Computed values

Calculations on the Cu2NiBa(11-20) surface (R3m, no. 160) (6.3 Å film) with DFT (r2SCAN) yield a surface energy γ of 0.96 J/m².
With hybrid DFT (HSE06), we obtain for the (101) surface of AgCu (P4/nmm) (8.3 Å film) (remark: doubtful: it includes the strain energy of another functional's geometry) a surface energy γ of 1.07 J/m².
Calculations on the Zn2Ni6C(111) surface (Fm-3m, no. 225) (12.5 Å film) with DFT (PBEsol) yield a surface energy γ of 2.22 J/m².
With DFT (PBEsol), we obtain for the (100) surface of ScPd2In7 (I4/mmm) (6.8 Å film) a surface energy γ of 0.92 J/m².
Calculations on the (100) surface of Sc5GeS5 (C2/m) (11.0 Å film) with PET-OMat-S (machine-learned potential) yield a surface energy γ of 1.39 J/m².
With DFT (PBEsol), we obtain for the NiBaSi(001) surface (Cmce, no. 64) (7.5 Å film) a surface energy γ of 1.24 J/m².
With DFT (PBEsol), we obtain for the (010) surface of BeCdSe2 (Pna21) (11.9 Å film) a surface energy γ of 0.39 J/m².
Calculations on the (110) surface of Ti4Nb4Ir (I4/mmm) (13.6 Å film) with SevenNet-l3i5 (machine-learned potential) yield a surface energy γ of 1.69 J/m².